First-principles data

At the PBEsol on r2SCAN geometries level, Rh solute in Ni₂Al₃ (P3̄m1) (chemical potentials bounded by the elemental phases or spontaneous vacancy formation, competing compounds not considered) (remark: the same calculation in r2SCAN missed its lab check) shows an activation energy for Ni-vacancy-mediated diffusion at equilibrium under Ni-rich conditions, referenced to the most stable site of 4.67 eV and an equilibrium activation energy Q for diffusion via Ni vacancies in the Al-rich limit, measured from its lowest-energy site of 3.12 eV.
At the optB86b-vdW on r2SCAN geometries level, dissolved Ca in Ni2Si (Pnma) (rich limits set by the pure elements or spontaneous vacancies, ignoring other compounds) (remark: the same calculation in r2SCAN missed its lab check; this route is in doubt) shows an activation energy for Ni-vacancy-mediated diffusion at equilibrium under Ni-rich conditions, referenced to the most stable site of 3.90 eV and an equilibrium activation energy Q for diffusion via Ni vacancies in the Si-rich limit, measured from its lowest-energy site of 1.54 eV.